Relaxed structures from a DFT study of Zn on Al's site next to a vacancy of N in AlN (P63mc)

They can include metastable forms, forms that only their symmetry keeps from distorting, and reference structures, such as a clean host or a free molecule. Many lattices were held, and may come from another functional. Learned potentials proposed many of the starting structures, and made any amorphous part.

A supercell with the defect (79 Al, 79 N and 1 Zn atoms, charge -2), relaxed in r2SCAN:
159
Lattice="-12.4285 0 0 6.2142 -5.3817 9.9579 -1.5536 13.4542 0" pbc="T T T"
Al -3.078 1.747 0.008
Al -12.421 1.763 0.003
Al -1.556 4.479 0.004
Al -12.458 7.219 0.008
Al -10.903 9.889 0.001
Al -4.608 9.899 0.008
Al -6.215 12.561 0.004
Al -1.712 10.009 0.107
Al -3.044 12.345 0.101
N -10.924 -0.925 1.945
N -7.783 -0.897 1.905
N -4.679 -0.896 1.91
N -9.325 1.79 1.903
N -6.219 1.791 1.899
N -3.118 1.8 1.911
N -0.011 1.799 1.911
N -10.876 4.481 1.897
N -7.767 4.482 1.889
N -4.666 4.471 1.885
N -1.558 4.484 1.905
N -9.321 7.171 1.893
N -6.212 7.174 1.888
N -3.111 7.162 1.892
N 0.005 7.161 1.907
N -10.879 9.853 1.907
N -7.78 9.87 1.89
N -4.661 9.869 1.913
N -1.61 -0.862 2.011
N -1.55 9.794 2.015
Al -10.891 0.858 2.455
Al -7.778 0.892 2.486
Al -4.666 0.896 2.497
Al -1.563 0.912 2.514
Al -9.323 3.58 2.481
Al -6.219 3.583 2.484
Al -3.112 3.587 2.49
Al 0 3.583 2.489
Al -10.871 6.272 2.486
Al -7.767 6.277 2.471
Al -4.657 6.265 2.464
Al -1.553 6.279 2.492
Al -3.119 8.95 2.517
Al -9.327 8.97 2.483
Al -6.22 8.981 2.463
Al 0.011 8.951 2.516
Al -1.591 11.636 2.461
Al -10.92 11.662 2.459
Al -7.788 11.662 2.487
Al -4.683 11.664 2.522
N -4.641 6.262 4.348
N -6.218 8.991 4.35
N -9.319 -1.805 4.39
N -6.222 -1.791 4.391
N -3.129 -1.792 4.417
N -0.017 -1.804 4.406
N -7.766 0.899 4.391
N -4.669 0.904 4.403
N -1.557 0.919 4.42
N 1.551 0.901 4.385
N -9.315 3.594 4.383
N -6.219 3.592 4.382
N -3.108 3.591 4.392
N 0.003 3.594 4.392
N -7.754 6.283 4.361
N -1.545 6.276 4.39
N 1.567 6.276 4.386
N -9.314 8.961 4.382
N -3.122 8.956 4.409
N 0.02 8.957 4.419
Al 1.545 -0.906 4.949
Al -6.184 7.193 4.908
Al -7.777 -0.899 4.976
Al -4.675 -0.894 4.994
Al -1.559 -0.895 4.969
Al -9.325 1.794 4.968
Al -6.223 1.807 4.993
Al -3.113 1.801 4.993
Al 0.007 1.799 4.983
Al -7.765 4.503 4.985
Al -4.667 4.486 4.978
Al -1.552 4.485 4.986
Al 1.56 4.486 4.98
Al -9.301 7.17 4.983
Al -3.106 7.167 4.983
Al 0.012 7.169 4.988
Al -7.769 9.864 4.976
Al -4.669 9.865 4.987
Al -1.552 9.858 4.967
Al 1.57 9.859 4.993
N -6.111 7.236 6.747
N -6.216 -3.589 6.868
N -3.09 -3.567 6.873
N 0.013 -3.594 6.877
N 3.134 -3.606 6.898
N -7.767 -0.894 6.879
N -4.671 -0.886 6.894
N -1.553 -0.887 6.879
N 1.562 -0.903 6.87
N -6.224 1.821 6.895
N -3.115 1.8 6.89
N 0.007 1.8 6.887
N 3.111 1.797 6.865
N -7.77 4.525 6.878
N -4.669 4.483 6.867
N -1.553 4.483 6.887
N 1.558 4.485 6.872
N -9.286 7.156 6.875
N -3.079 7.176 6.868
N 0.016 7.169 6.877
Al -6.219 -1.805 7.479
Al -3.106 -1.786 7.473
Al 0.002 -1.797 7.45
Al 3.115 -1.807 7.468
Al -7.77 0.902 7.472
Al -4.676 0.912 7.481
Al -1.553 0.904 7.465
Al 1.562 0.893 7.46
Al -6.24 3.635 7.512
Al -3.12 3.599 7.48
Al 0.011 3.597 7.484
Al 3.12 3.599 7.468
Al -4.647 6.289 7.472
Al -1.542 6.283 7.481
Al 1.579 6.282 7.474
Al -7.628 6.364 7.492
Al 3.139 8.927 7.513
Al -6.199 8.978 7.475
Al -3.103 8.969 7.463
Al 0.012 8.962 7.47
N -4.649 -4.357 9.328
N 3.086 3.532 9.343
N -4.558 6.228 9.326
N 1.512 6.292 9.348
N 4.682 -4.578 9.413
N -1.546 -4.477 9.365
N 1.556 -4.482 9.373
N -6.232 -1.794 9.376
N -3.099 -1.766 9.372
N 0 -1.798 9.356
N 3.117 -1.821 9.371
N -4.683 0.914 9.377
N -1.551 0.905 9.366
N 1.552 0.875 9.363
N 4.658 0.889 9.371
N -6.289 3.65 9.41
N -3.118 3.577 9.373
N 0.011 3.6 9.381
N -1.545 6.288 9.375
Zn -6.417 7.062 9.708
Al -1.548 -0.891 9.948
Al 1.558 -0.92 9.944
Al 0.008 1.803 9.945
Al -1.561 4.493 9.948
Al -3.113 -3.586 9.952
Al 0.001 -3.591 9.952
Al -4.672 -0.897 9.952
Al -3.114 1.796 9.953
Al 3.104 1.782 9.95
Al -3.123 7.175 9.955
